Simulation summary

Compound; Symmetry; Case; Functional; Wire-grid PER at 225 nm [dB]; 225 nm transmittance as a wire-grid polarizer [%]
monoclinic BaO4Ru; P21/c; gap: HSE06, wavelength: 225, period: 100, width: 30, height: 150; Meep, on r2SCAN with the gap of HSE06; 9.5; 64